Simulation summary

- PtMgCaGe2 (space group I-4m2): PBEsol electrical resistivity at 300 K 14.4 micro-ohm cm
- ZnInMg5 (space group P4/mmm): r2SCAN electrical resistivity at 300 K 6.9 micro-ohm cm